Simulation summary

tetragonal La2Cu3MnGe4 [P-4m2, No. 115], neutral La monovacancy (VLa), 30-atom cell, from the pure elements | PBEsol | defect formation enthalpy ΔHf 4.48 eV